Within r2SCAN, HgCdSe2 (R3m) is found to have a D_calc of 6.696 g/cm^3, a mean NN distance of 2.664 Å, a length of lattice vector a of 4.357 Å, a length of lattice vector c of 42.62 Å and an average of the 4 shortest interatomic distances from the Cd site of 2.660 Å.